At the r2SCAN+rVV10 level, the ligand transfer F* + GaCl3 → Cl* + GaFCl2, which hands Cl to a top Al atom (originally bonded to 2 O and 2 F) on fluorinated α-phase Al2O3(0001) with 10.2 F per square nanometre (1.37 nm² cell) (remark: the starting site has a lower form) shows a zero-point vibrational energy correction to the barrier from the adsorbed state of -0.01 eV, a ZPE correction to the transition-state energy (vs. separated reactants) of 0.02 eV, a ZPE correction to E_ads before reaction of 0.02 eV and a ZPE(separated products) − ZPE(separated reactants) of -0.01 eV.

According to PBE0-D3(BJ)//ωB97X-D3(BJ), the gas-phase ligand exchange IrCl(CO)3 + SiH2I2 → IrI(CO)3 + SiH2ClI (remark: not checked against measurements) has an enthalpy of the singlet transition state relative to the separated reactants at 298 K of 38.4 kJ mol⁻¹.

According to HSE06-D3(BJ)//r2SCAN+rVV10 with a ωB97M-V cluster correction, the etch step (*N)2SiF2 + HF(g) + HF(g) → (*N)SiF3 + *NH + HF(g) (HF breaking the Si-N back bond, with a second HF as the proton's relay; once the site has reacted with 1 HF) on a-Si3N4 surface at coverages of 4.3 nm⁻² for NH2 and 4.3 nm⁻² for NH (at the Si that starts bonded to F at 1.59, F at 1.61, N at 1.73 and N at 1.75 Å, whose 1.73 Å bond breaks, 1.16 nm² cell) (remark: not checked against measurements; a better way to the gas may need less; its edge-sharing tetrahedra may be unusually reactive; one patch of a glass that a learned potential made; one site of one small amorphous model; the surface is metastable, as it has a lower form) has a desorption energy E_des of the volatile product of 0.73 eV.

At the optB88-vdW//rev-vdW-DF2 level, the reaction MoCp(CO)2(NO)* → MoCp(CO)2* + NO* on Mo(110) precovered with 4.6 NH per nm² (1.75 nm² cell) (remark: the same calculation in rev-vdW-DF2 missed its lab check on clean surfaces' barriers; the saddle has no imaginary mode on a rigid slab; a lower path, on which other bonds change too, may exist) shows a TS energy vs. gas-phase reactant of -4.41 eV and an E_TS(covered) − E_TS(clean), both relative to the gas phase of 1.02 eV.

According to HSE06 on r2SCAN geometries, an O atom (bonded to 3 In and 1 Zn; 1.79 Å from the defect) at interstitial H (charge +1; as a hydroxyl; nearest metals In at 2.3 Å, In at 2.5 Å, In at 2.6 Å, Zn at 2.7 Å and In at 2.8 Å) in amorphous 3:2:1 indium-gallium-zinc oxide (remark: such values missed their lab check; a learned potential made the glass) has a ¹⁷O NMR quadrupolar coupling parameter C_Q of 2.90 MHz.

At the r2SCAN+rVV10 level, the band of the antisymmetric N-H stretch of hydrogen-bonded NH2 bonded to Al (one mode per cell) at the reacting site before the step N-H* + N-Hf(NH2)3* → (N)2Hf(NH2)2* + NH3 (earlier: HfCl4 binds at N-H and loses Cl as HCl, then NH3 replaces the grafted group's Cl with NH2, releasing HCl (three times)) on AlN(10-10), with one NH2 on each top Al and one H on each top N (0.9 nm² cell) shows a band position (harmonic approximation) of 3526 1/cm and a harmonic frequency of the deuterated isotopologue (D replacing H) of 2589 1/cm.

According to r2SCAN, one impact of a neutral 25 eV Ar atom on hydroxylated m-HfO2(-111) (terminal OH 2.3 nm⁻², bridging OH 2.3 nm⁻²) with 4.6 nm⁻² of OH then replaced by F (incident along the normal, on a line that passes 1.81 Å from O 0.2 Å below the top and 0.91 Å from O 1.0 Å below the top, slab at 0 K) (remark: not checked against measurements; one trajectory, not a mean; too near zero to tell its sign) has a post-impact energy of the relaxed slab and all species leaving it, kinetic energy excluded, with respect to the original slab and the isolated projectile of 0.00 eV.

At the PBEsol on HSE06 geometries level, a substitutional P impurity at the Si site adjacent to a substitutional N impurity at the O site (P(Si)–N(O)) in tetragonal ZrSiO4 (space group I41/amd) (charge -1, spin 1/2, about C1 symmetry, nucleus: O with 1 Si at 1.61 Å and 2 Zr at 2.19 to 2.21 Å, 2.21 Å from the atom with the most spin) (remark: this charge is never the stable one) shows a ¹⁷O isotropic hyperfine coupling constant of 5.13 MHz, an anisotropic part b of the ¹⁷O hyperfine interaction (A∥ = a_iso + 2b) of -0.63 MHz and an integrated spin magnetization in the atom's Voronoi volume of 0.024 electrons.

At the rev-vdW-DF2 level, a single Rh_Al defect 2.8 Å beneath the Al-terminated RuAl(100) surface (remark: this method missed its lab check on pure metals) shows an energy to replace one aluminum atom with rhodium using the elemental solids as reservoirs of 1.99 eV and a solute segregation energy (zero at the corresponding site 5.8 Å deep, negative where this site is more stable) of -0.20 eV.

At the B3LYP-D4/C-PCM level, the transition state in the aqueous oxidation of the Ge-Ge bond of GeH2(GeH3)-GeH3 (a cluster model of germanium) by HO2⁻ (1 further explicit water, etchant at 1 mol/L, one-step oxidation; at this point: 2 Ge-O bonds form, Ge-Ge breaks and O-O breaks) shows a length of the Ge–Ge bond to the leaving group of 2.573 Å, an imaginary frequency (absolute value) of 474 1/cm, an incipient Ge–O bond length of 2.098 Å and a forming bond–leaving group bond angle of 58 °.

At the r2SCAN level, the recoil ejection of SiH3 from the surface of Si(110), with one H on each top Si atom, then modified (added H: 9.6 per nm²) (kick along the outward normal to the group SiH3 as a whole, which has 1 Si-Si bond to the surface and whose Si lies 2.44 Å below the highest atom, 1.25 nm² cell at 0 K) (remark: this method missed its lab check on differences between elements' cohesive energies) shows a frozen-fragment dissociation energy for loss of neutral SiH3 of 3.18 eV.

At the r2SCAN level, the F-43m InAs host with chlorine incorporated at 3.12% of the arsenic lattice positions (5.6×10²⁰ cm⁻³) (periodic array of neutral dopants, at the undoped r2SCAN+rVV10 lattice, site symmetry mm2, no spin-orbit coupling) (remark: not checked against measurements; the host is distorted throughout the cell) shows a valence band edge shift due to doping (lowest split component) of -0.096 eV, a spectral weight w of the lowest-lying state split from the VB edge of 58 %, an energy shift upon doping of the second-lowest component of the split valence band maximum of -0.001 eV and a spectral weight w of the second-lowest-lying state split from the VB edge of 28 %.

At the HSE06-D3(BJ)//r2SCAN+rVV10 level, the reaction Zn(C2H5)2(g) → ZnC2H5* + C2H5* (dissociative adsorption; ZnC2H5 goes to the P atom and C2H5 to the Ga atom) at the two atoms of one dimer (bare Ga and bare P) on clean GaP(001) (2×4) surface reconstructed with mixed dimers (2.36 nm² cell) (remark: not checked against measurements) shows an E_ads before reaction (negative = bound) of -0.88 eV and an energy change on forming the product from the separated reactants of -1.75 eV.

According to r2SCAN, an O atom (bonded to 2 In and 1 Ga; 3.93 Å from the defect) at interstitial H (charge +1; as a hydroxyl; nearest metals In at 2.6 Å, Zn at 2.7 Å, In at 2.7 Å, Ga at 2.7 Å and In at 3.0 Å) in amorphous 2:1:2 indium-gallium-zinc oxide (remark: not checked against measurements; a learned potential made the glass; without the cell's charged background, about 0.2 eV higher per unit of positive charge; with the core hole its sign may differ) has an initial-state O 1s core-level shift (CLS) from the mean O binding energy in the defect-free film of 0.05 eV and a ΔE_B(O 1s, initial state) with respect to the same site in the defect-free cell of -0.03 eV.

At the rev-vdW-DF2 level, an ordered monolayer of the thiol C10H5F17S (R-SH → RS* + ½ H2, R = 1H,1H,2H,2H-perfluorodecyl) on bare ZrN(100) (2.73 molecules per nm², 2 per cell) (remark: this kind of calculation missed its lab check; such changes were mostly too negative) shows a work function difference (coated minus uncoated) of 1.00 eV.

At the HISS level, a substitutional Au impurity at the Ga site (Au(Ga)) in zinc blende GaAs (space group F-43m) (net spin 3 μB at charge +1 and 2 μB at charge 0) (remark: the spin is unsure; such values missed their lab check) shows a full width at half maximum of the emission band at 0 K for electron capture at charge +1 of 0.11 eV.